Calculated properties

Calculations on a 2D form of BiSc$_{3}$Se$_{2}$Te$_{4}$ with PBEsol0 (remark: doubtful) yield an E$_{vac}$ − E$_{CBM}$ of 4.71 eV.
With LDA, we obtain for MnP-type NiSi(1 0 0) surface (Pnma) (5.1 Å film) a density of states at the Fermi energy of 0.774 states/eV per atom.
With vdW-DF-cx, we obtain for HfCoNiSi$_{2}$ (C2/m) a DOS within ~0.4 eV of E$_{F}$ of 0.621 states/eV per atom.
Calculations on Ta$_{4}$N$_{5}$ (I4/m) with PET-OMat-S (machine-learned potential) yield a cell volume per atom of 11.3 Å³/atom.
With LDA, we obtain for Ti$_{3}$CN$_{2}$ (P$\bar{3}$m1) (remark: doubtful: it includes the strain energy of another functional's geometry) a formation enthalpy of -1.79 eV per atom.
With SCAN, we obtain for Na$_{2}$H$_{8}$AsPO$_{10}$ (Pm) (remark: doubtful: it includes the strain energy of another functional's geometry) an energy relative to the composition-weighted average of NaH$_{4}$AsO$_{5}$ and NaH$_{4}$PO$_{5}$ in their P21/m forms of 0.509 meV/atom.
With PBEsol, we obtain for the (110) surface of PdNi3 (Pmmm) (8.3 Å film) an average nearest-neighbor distance ⟨d$_{NN}$⟩ of 2.441 Å, a height difference between the highest and lowest nuclei in the film of 6.417 Å and a minimum distance between any two atoms of 2.385 Å.
With PBE+D3(BJ), we obtain for HfZrBr6Cl2 (P1) a density of 4.370 g/cm³, an average nearest-neighbor distance ⟨d$_{NN}$⟩ of 2.497 Å, a lattice constant a of 6.448 Å, a lattice parameter b of 6.609 Å, a cell length c of 7.707 Å and a mean nearest-neighbor distance d$_{NN}$(Cl) of 2.416 Å.
Calculations on PtPdSe$_{4}$(0 1 0) surface (P2$_{1}$/c) (8.7 Å film) with PBEsol yield an average nearest-neighbor distance ⟨d$_{NN}$⟩ of 2.421 Å, a height difference between the highest and lowest nuclei in the film of 6.529 Å and a minimum distance between any two atoms of 2.394 Å.
With PBE, we obtain for germanium incorporated on the antimony sublattice (GeSb) in La$_{5}$Sb$_{3}$ (P6$_{3}$/mcm) (1 in 12) a DOS within ~0.4 eV of E$_{F}$ of 1.051 states/eV per atom.
With HSE06@PBE, we obtain for sulfur incorporated on the fluorine sublattice (SF) (site 4 of 4) in GaAl$_{2}$F$_{9}$ (Cmmm) (1 in 18) (remark: doubtful) a calculated largest spacing between adjacent energy levels near the Fermi level of 2.119 eV.
With PBE+D3(BJ), we obtain for a 2D form of YLuCl$_{6}$ (C2) (3 layers) an E$_{vac}$ − E$_{CBM}$ of 3.37 eV.
With PBE, we obtain for TiMo(0 1 0) surface (Cmmm) (11.7 Å film) an average nearest-neighbor distance ⟨d$_{NN}$⟩ of 2.678 Å, a height difference between the highest and lowest nuclei in the film of 9.329 Å and a minimum distance between any two atoms of 2.674 Å.
Calculations on a neutral zirconium vacancy (VZr) (next to 6 Se) in Zr$_{3}$S$_{2}$Se$_{4}$ (P$\bar{3}$m1) (36-atom cell, from the pure elements) with r²SCAN (remark: doubtful: it includes the strain energy of another functional's geometry) yield an E$_{form}$ of 8.03 eV.
With LDA, we obtain for monoclinic ZrO$_{2}$(0 1 0) surface (7.8 Å film) (remark: doubtful: it includes the strain energy of another functional's geometry) a specific surface energy of 2.73 J m⁻². Experimentally, ZrO2 (monoclinic, P21/c) has a mean surface energy of 2.9 J/m² (surface enthalpy, hydrated surface, averaged over facets, calorimetry on nanoparticles).
With LDA, we obtain for TaMo(0 1 0) surface (Cmmm) (14.0 Å film) a DOS within ~0.2 eV of E$_{F}$ of 0.790 states/eV per atom.